Relaxed structures from a DFT study of Sn on Si's site at the Si core of the 90° Shockley partial in SiC (F-43m)

They can include metastable forms and reference structures, such as a clean host or a free molecule. Learned potentials proposed many of the starting structures, and made any amorphous part.

The defect in the dipole's cell (C288Si287Sn, charge +3, net moment 1 μB), relaxed in r2SCAN:
576
Lattice="15.0888 -15.1411 0.0158 16.9147 15.1411 -0.0209 0 0 12.3218" pbc="T T T"
C 15.71 -12.927 0.013
Si 17.449 -12.276 0.016
C 12.056 -10.423 0.012
C 17.393 -10.393 0.01
Si 13.836 -9.785 0.011
C 8.446 -7.889 0.018
C 20.928 -5.372 0.003
Si 22.702 -4.778 0.019
Si 6.575 -4.723 0.015
C 22.755 -2.896 0.02
C 27.847 -2.918 0.006
C 6.365 -2.842 0.017
Si 2.863 -2.199 0.016
C 2.625 -0.306 0.035
Si 0.807 0.323 0.006
Si 6.021 0.434 0.032
C 27.269 2.154 0.005
C 5.857 2.295 -0.004
Si 29.044 2.822 -0.005
C 18.146 4.731 -0.004
C 23.548 4.679 0.028
C 12.844 4.752 -0.003
Si 25.352 5.32 0.005
Si 14.625 5.376 -0.004
Si 19.947 5.35 0.002
C 9.339 7.247 -0.004
C 14.628 7.249 0.002
C 19.96 7.246 0.001
Si 11.104 7.859 0.016
Si 16.398 7.885 -0.003
Si 21.748 7.872 0.008
C 11.083 9.716 0.044
C 16.361 9.771 -0.005
C 21.717 9.77 -0.001
Si 12.829 10.357 0.003
Si 18.124 10.405 -0.007
C 18.028 12.297 -0.012
Si 14.472 12.906 -0.017
Si 23.545 2.753 0.063
Si 24.526 -2.321 0.168
C 25.059 -0.5 0.605
C 26.593 -0.495 1.316
C 13.055 -12.94 1.548
C 20.024 -10.347 1.538
Si 16.502 -9.769 1.55
C 11.135 -7.9 1.55
C 16.492 -7.883 1.545
C 21.773 -7.866 1.539
Si 12.933 -7.269 1.548
Si 23.545 -7.28 1.548
Si 18.259 -7.243 1.544
C 12.974 -5.362 1.545
C 18.294 -5.364 1.539
C 7.556 -5.301 1.549
Si 9.397 -4.73 1.548
Si 14.781 -4.739 1.541
Si 20.069 -4.745 1.542
C 20.151 -2.864 1.534
C 14.886 -2.841 1.539
Si 21.928 -2.268 1.549
Si 11.354 -2.215 1.54
Si 16.706 -2.208 1.531
C 22.171 -0.379 1.484
C 11.614 -0.302 1.527
C 16.929 -0.319 1.516
Si 13.49 0.349 1.527
Si 18.764 0.314 1.491
Si 30.175 0.309 1.513
Si 8.441 0.588 1.484
C 3.257 2.237 1.54
C 13.622 2.222 1.529
C 18.954 2.2 1.522
C 8.407 2.374 1.523
Si 20.795 2.804 1.53
Si 4.96 2.938 1.531
Si 10.189 2.943 1.548
Si 15.425 2.857 1.53
C 15.484 4.735 1.536
C 20.843 4.708 1.54
C 26.244 4.66 1.54
C 10.207 4.78 1.533
Si 6.683 5.431 1.515
Si 11.982 5.384 1.542
Si 17.273 5.369 1.536
C 22.667 7.247 1.55
C 17.286 7.257 1.538
Si 13.746 7.874 1.544
Si 19.068 7.887 1.539
C 13.713 9.746 1.546
C 19.037 9.784 1.537
Si 15.462 10.394 1.536
Si 20.813 10.422 1.54
C 15.372 12.278 1.525
Si 17.107 12.928 1.527
C 16.897 14.82 1.523
Si 14.811 -12.297 1.553
C 14.739 -10.409 1.55
Si 11.133 -9.818 1.553
Si 7.546 -7.247 1.56
C 23.544 -5.439 1.555
Si 25.294 -4.833 1.622
C 3.801 -2.812 1.574
C 9.537 -2.832 1.625
Si 26.968 -2.329 1.553
Si 5.568 -2.157 1.585
C 5.344 -0.248 1.611
Si 3.461 0.357 1.568
Si 26.269 2.72 1.552
Si 22.654 5.321 1.567
C 11.983 7.238 1.552
C 25.266 -2.994 1.713
C 24.383 2.105 1.655
Si 23.922 0.232 1.866
C 9.091 -0.29 2.972
C 19.543 -0.333 3.049
C 29.283 -0.339 3.013
Si 21.342 0.271 3.014
Si 27.403 0.262 2.963
C 15.716 -12.927 3.093
Si 17.455 -12.278 3.099
C 12.053 -10.431 3.09
C 17.394 -10.398 3.091
Si 13.834 -9.79 3.089
Si 19.139 -9.743 3.088
C 8.445 -7.893 3.098
C 13.827 -7.894 3.086
C 19.13 -7.878 3.084
Si 10.246 -7.266 3.096
Si 15.609 -7.26 3.084
Si 20.891 -7.258 3.081
C 15.651 -5.368 3.08
C 20.904 -5.407 3.082
C 10.277 -5.347 3.096
Si 22.671 -4.838 3.088
Si 6.655 -4.657 3.096
Si 12.096 -4.731 3.089
Si 17.437 -4.734 3.079
C 22.678 -3.015 3.085
C 27.85 -2.904 3.101
C 12.196 -2.814 3.097
C 17.539 -2.846 3.073
C 6.659 -2.672 3.092
Si 2.857 -2.201 3.101
Si 8.613 -2.158 3.085
Si 14.039 -2.213 3.084
Si 19.331 -2.22 3.071
C 2.64 -0.304 3.099
C 14.25 -0.317 3.078
Si 0.822 0.325 3.078
Si 16.1 0.328 3.064
Si 10.849 0.367 3.087
C 11.004 2.237 3.065
C 16.27 2.211 3.067
C 21.655 2.157 3.092
C 27.245 2.159 3.065
C 5.809 2.375 3.082
Si 18.086 2.844 3.066
Si 29.033 2.811 3.062
Si 12.786 2.867 3.075
Si 7.541 3.017 3.071
C 12.838 4.735 3.078
C 18.152 4.735 3.073
C 23.544 4.677 3.128
C 7.567 4.84 3.059
Si 25.352 5.316 3.087
Si 9.336 5.417 3.074
Si 14.617 5.369 3.078
Si 19.956 5.357 3.079
C 14.626 7.244 3.082
C 9.338 7.258 3.079
C 19.975 7.263 3.079
Si 11.107 7.855 3.099
Si 16.396 7.883 3.079
Si 21.771 7.897 3.085
C 11.092 9.701 3.126
C 16.36 9.769 3.076
C 21.765 9.828 3.077
Si 12.828 10.36 3.092
Si 18.122 10.405 3.076
C 18.023 12.296 3.072
Si 14.466 12.915 3.057
Si 5.992 0.534 3.205
Si 23.533 2.753 3.184
Si 24.36 -2.345 3.264
C 23.845 -0.512 3.728
Si 8.109 0.539 4.307
C 22.305 -0.499 4.4
C 26.736 -0.383 4.547
C 13.041 -12.944 4.624
Si 14.805 -12.303 4.631
C 14.736 -10.414 4.63
C 20.024 -10.349 4.639
Si 11.153 -9.799 4.634
Si 16.499 -9.772 4.63
C 11.149 -7.894 4.631
C 16.49 -7.887 4.625
C 21.774 -7.861 4.626
Si 12.941 -7.265 4.626
Si 23.545 -7.271 4.636
Si 7.546 -7.247 4.639
Si 18.257 -7.247 4.623
C 12.983 -5.363 4.621
C 18.29 -5.371 4.62
C 23.546 -5.423 4.641
C 7.556 -5.307 4.637
Si 20.063 -4.758 4.619
Si 9.375 -4.698 4.635
Si 14.786 -4.739 4.619
C 20.139 -2.887 4.615
C 3.821 -2.825 4.628
C 14.896 -2.843 4.615
Si 21.911 -2.324 4.607
Si 26.962 -2.272 4.63
Si 5.59 -2.157 4.636
Si 11.311 -2.184 4.646
Si 16.708 -2.207 4.612
C 16.92 -0.318 4.603
Si 13.447 0.345 4.629
Si 18.74 0.319 4.592
Si 30.154 0.306 4.572
C 3.253 2.234 4.63
C 13.624 2.22 4.612
C 18.94 2.206 4.609
C 8.423 2.34 4.569
Si 20.775 2.82 4.616
Si 26.34 2.8 4.637
Si 4.959 2.933 4.635
Si 10.18 2.925 4.596
Si 15.424 2.853 4.61
C 15.487 4.735 4.615
C 20.836 4.72 4.624
C 26.28 4.704 4.623
C 10.209 4.774 4.607
Si 22.647 5.335 4.648
Si 6.683 5.433 4.609
Si 11.981 5.381 4.621
Si 17.275 5.368 4.615
C 11.985 7.237 4.635
C 17.288 7.256 4.617
C 22.665 7.256 4.631
Si 13.748 7.871 4.624
Si 19.071 7.886 4.619
C 13.717 9.741 4.626
C 19.042 9.782 4.614
Si 15.463 10.397 4.615
Si 20.819 10.419 4.617
C 15.371 12.285 4.604
Si 17.108 12.93 4.607
C 16.897 14.822 4.589
Si 25.303 -4.821 4.681
C 25.28 -2.973 4.737
C 9.419 -2.752 4.654
C 5.212 -0.277 4.693
C 11.571 -0.282 4.662
Si 3.427 0.348 4.655
C 24.557 2.139 4.74
Si 24.99 0.258 4.952
C 7.891 -0.281 6.007
Si 21.515 0.262 6.042
Si 8.347 -2.169 6.115
Si 19.344 -2.217 6.146
C 14.282 -0.318 6.146
C 19.629 -0.334 6.093
C 29.366 -0.342 6.128
Si 16.096 0.326 6.14
Si 27.569 0.26 6.081
C 16.269 2.211 6.15
C 21.687 2.159 6.133
C 11.041 2.333 6.148
Si 18.081 2.847 6.149
Si 7.571 2.964 6.12
C 7.572 4.805 6.136
Si 9.338 5.404 6.148
C 18.039 12.3 6.148
Si 14.47 12.906 6.144
C 15.71 -12.928 6.174
Si 17.449 -12.278 6.18
C 12.058 -10.428 6.173
C 17.393 -10.395 6.172
Si 13.837 -9.788 6.172
Si 19.137 -9.728 6.169
C 8.446 -7.888 6.18
C 13.83 -7.893 6.166
C 19.135 -7.86 6.165
Si 10.247 -7.264 6.167
Si 15.611 -7.259 6.165
Si 20.901 -7.235 6.164
C 15.653 -5.367 6.16
C 20.927 -5.37 6.165
C 10.283 -5.344 6.156
Si 22.702 -4.777 6.18
Si 6.608 -4.704 6.176
Si 12.102 -4.737 6.158
Si 17.439 -4.732 6.159
C 22.755 -2.896 6.18
C 27.846 -2.917 6.167
C 6.544 -2.796 6.174
C 12.206 -2.834 6.151
C 17.546 -2.842 6.151
Si 2.881 -2.198 6.178
Si 14.047 -2.21 6.152
C 2.636 -0.307 6.197
Si 0.813 0.323 6.167
Si 6.045 0.393 6.207
Si 10.966 0.506 6.23
C 27.269 2.153 6.166
C 5.869 2.271 6.158
Si 23.545 2.753 6.224
Si 29.045 2.82 6.156
Si 12.822 2.904 6.152
C 18.149 4.735 6.157
C 23.548 4.68 6.189
C 12.855 4.76 6.16
Si 25.352 5.32 6.166
Si 14.628 5.381 6.158
Si 19.951 5.355 6.163
C 9.338 7.248 6.156
C 14.633 7.253 6.163
C 19.968 7.255 6.162
Si 11.104 7.86 6.177
Si 16.401 7.889 6.158
Si 21.758 7.884 6.168
C 11.082 9.717 6.205
C 16.366 9.775 6.156
C 21.738 9.793 6.16
Si 12.829 10.358 6.164
Si 18.13 10.409 6.155
Si 24.526 -2.321 6.329
C 25.059 -0.5 6.765
Si 8.732 0.535 7.434
C 26.593 -0.495 7.477
C 9.424 -2.743 7.603
C 22.17 -0.379 7.645
Si 18.767 0.315 7.649
C 8.433 2.332 7.648
C 13.055 -12.941 7.71
Si 14.812 -12.298 7.715
C 14.74 -10.41 7.712
C 20.026 -10.355 7.696
Si 11.134 -9.822 7.712
Si 16.501 -9.769 7.711
C 11.139 -7.907 7.705
C 16.493 -7.884 7.706
C 21.772 -7.866 7.698
Si 12.936 -7.272 7.705
Si 23.544 -7.28 7.709
Si 7.547 -7.244 7.722
Si 18.259 -7.242 7.705
C 12.98 -5.368 7.697
C 18.294 -5.363 7.701
C 23.543 -5.439 7.717
C 7.557 -5.302 7.712
Si 9.376 -4.691 7.672
Si 14.785 -4.741 7.698
Si 20.069 -4.743 7.704
C 20.152 -2.862 7.695
C 3.836 -2.81 7.722
C 14.897 -2.843 7.69
Si 21.928 -2.267 7.71
Si 26.967 -2.329 7.714
Si 5.619 -2.15 7.739
Si 11.339 -2.185 7.668
Si 16.711 -2.207 7.688
C 11.702 -0.302 7.709
C 16.936 -0.318 7.671
Si 13.498 0.342 7.687
Si 30.177 0.309 7.674
Si 3.477 0.352 7.733
C 3.259 2.233 7.701
C 13.634 2.221 7.69
C 18.956 2.202 7.682
Si 26.269 2.72 7.712
Si 20.796 2.806 7.69
Si 4.966 2.924 7.689
Si 15.428 2.857 7.691
Si 10.194 2.959 7.691
C 15.489 4.737 7.697
C 20.844 4.71 7.701
C 26.245 4.659 7.7
C 10.212 4.795 7.696
Si 22.655 5.324 7.728
Si 6.684 5.429 7.672
Si 11.986 5.389 7.701
Si 17.276 5.372 7.697
C 11.986 7.244 7.713
C 17.29 7.26 7.699
C 22.669 7.251 7.711
Si 13.748 7.877 7.704
Si 19.073 7.891 7.7
C 13.715 9.749 7.707
C 19.045 9.789 7.698
Si 15.464 10.396 7.696
Si 20.825 10.428 7.699
C 15.373 12.28 7.683
Si 17.109 12.928 7.685
C 16.9 14.82 7.683
Si 25.293 -4.832 7.783
C 5.357 -0.254 7.788
C 24.383 2.106 7.816
C 25.265 -2.993 7.874
Si 23.921 0.233 8.027
C 9.102 -0.274 9.106
Si 27.403 0.262 9.123
Si 13.834 -9.79 9.25
Si 19.14 -9.744 9.245
C 13.827 -7.894 9.246
C 19.13 -7.878 9.244
Si 10.247 -7.263 9.238
Si 15.609 -7.26 9.245
Si 20.891 -7.259 9.241
C 15.65 -5.367 9.24
C 20.904 -5.407 9.243
C 10.279 -5.342 9.216
Si 22.671 -4.838 9.25
Si 12.1 -4.734 9.231
Si 17.436 -4.733 9.24
C 22.678 -3.015 9.246
C 12.208 -2.823 9.216
C 17.539 -2.845 9.233
Si 2.858 -2.201 9.248
Si 14.05 -2.212 9.225
Si 19.331 -2.219 9.233
Si 8.621 -2.132 9.165
C 14.289 -0.318 9.232
C 19.543 -0.331 9.21
C 29.284 -0.339 9.173
Si 0.825 0.325 9.238
Si 16.117 0.328 9.223
Si 21.342 0.271 9.175
Si 10.871 0.361 9.225
C 11.011 2.239 9.218
C 16.276 2.212 9.229
C 27.245 2.159 9.225
C 5.816 2.366 9.239
Si 18.089 2.845 9.227
Si 29.033 2.811 9.223
Si 12.79 2.868 9.225
Si 7.552 2.997 9.188
C 12.842 4.737 9.238
C 18.154 4.736 9.235
C 7.57 4.831 9.205
Si 25.352 5.317 9.248
Si 9.336 5.419 9.231
Si 14.619 5.37 9.236
Si 19.957 5.358 9.241
C 14.627 7.245 9.242
C 9.338 7.26 9.24
C 19.977 7.264 9.24
Si 16.397 7.884 9.238
Si 21.773 7.899 9.247
C 16.36 9.77 9.236
C 21.767 9.83 9.241
Si 18.123 10.405 9.234
C 18.024 12.296 9.223
Si 14.467 12.915 9.216
C 15.717 -12.927 9.254
Si 17.456 -12.279 9.258
C 12.053 -10.431 9.251
C 17.394 -10.399 9.251
C 8.445 -7.891 9.258
Si 6.657 -4.651 9.26
C 27.851 -2.904 9.261
C 6.662 -2.67 9.268
C 2.643 -0.306 9.259
C 21.655 2.158 9.253
Si 23.534 2.754 9.345
C 23.545 4.678 9.289
Si 11.108 7.856 9.259
C 11.092 9.702 9.287
Si 12.829 10.361 9.253
Si 24.359 -2.345 9.426
Si 6.011 0.522 9.381
C 23.845 -0.512 9.89
Si 8.117 0.588 10.424
C 9.541 -2.815 10.638
C 22.304 -0.499 10.561
C 26.737 -0.382 10.708
Si 30.153 0.306 10.733
C 8.424 2.377 10.71
Si 10.175 2.93 10.733
C 16.895 14.822 10.748
C 13.04 -12.943 10.785
Si 14.805 -12.302 10.792
C 14.735 -10.413 10.792
C 20.025 -10.346 10.795
Si 11.151 -9.795 10.792
Si 16.499 -9.771 10.79
C 11.145 -7.886 10.785
C 16.489 -7.886 10.786
C 21.776 -7.865 10.783
Si 12.939 -7.263 10.784
Si 23.545 -7.271 10.797
Si 7.546 -7.245 10.801
Si 18.256 -7.247 10.783
C 12.979 -5.361 10.777
C 18.289 -5.37 10.781
C 23.546 -5.423 10.803
C 7.559 -5.299 10.8
Si 20.062 -4.758 10.781
Si 25.303 -4.821 10.842
Si 9.398 -4.721 10.759
Si 14.783 -4.738 10.778
C 20.137 -2.887 10.777
C 3.787 -2.83 10.778
C 14.891 -2.842 10.773
Si 21.91 -2.324 10.768
Si 26.962 -2.272 10.791
Si 5.54 -2.161 10.787
Si 11.358 -2.213 10.762
Si 16.707 -2.207 10.773
C 11.613 -0.306 10.782
C 16.926 -0.318 10.769
Si 3.424 0.347 10.818
Si 13.496 0.344 10.769
Si 18.743 0.319 10.755
C 3.254 2.235 10.79
C 13.625 2.22 10.771
C 18.942 2.206 10.772
Si 20.776 2.82 10.778
Si 26.34 2.8 10.798
Si 4.959 2.939 10.784
Si 15.428 2.855 10.769
C 15.486 4.734 10.776
C 20.836 4.719 10.786
C 26.28 4.705 10.783
C 10.213 4.777 10.767
Si 22.648 5.335 10.809
Si 6.687 5.427 10.759
Si 11.98 5.383 10.776
Si 17.275 5.367 10.776
C 11.986 7.238 10.795
C 17.286 7.254 10.778
C 22.665 7.256 10.792
Si 13.748 7.871 10.783
Si 19.068 7.883 10.78
C 13.717 9.741 10.786
C 19.034 9.778 10.774
Si 15.462 10.396 10.775
Si 20.809 10.414 10.776
C 15.371 12.284 10.763
Si 17.108 12.929 10.763
C 25.28 -2.973 10.898
C 5.207 -0.276 10.86
C 24.557 2.139 10.901
Si 24.99 0.258 11.113
C 7.947 -0.081 12.21
Si 21.515 0.262 12.204
Si 27.569 0.261 12.242
Si 19.138 -9.726 12.327
C 13.826 -7.889 12.328
C 19.136 -7.859 12.325
Si 10.246 -7.264 12.327
Si 15.609 -7.257 12.326
Si 20.902 -7.238 12.323
C 15.648 -5.365 12.322
C 10.282 -5.344 12.316
Si 12.102 -4.74 12.32
Si 17.436 -4.732 12.32
C 12.206 -2.834 12.314
C 17.541 -2.842 12.315
Sn 8.376 -2.179 12.287
Si 14.047 -2.215 12.315
Si 19.342 -2.217 12.308
C 14.278 -0.318 12.312
C 19.628 -0.335 12.256
C 29.366 -0.342 12.289
Si 16.1 0.325 12.305
Si 11.116 0.501 12.309
C 16.267 2.21 12.312
C 21.687 2.158 12.295
C 11.007 2.299 12.304
Si 18.08 2.845 12.31
Si 12.82 2.9 12.309
Si 7.565 2.976 12.267
C 7.572 4.812 12.298
Si 9.338 5.403 12.306
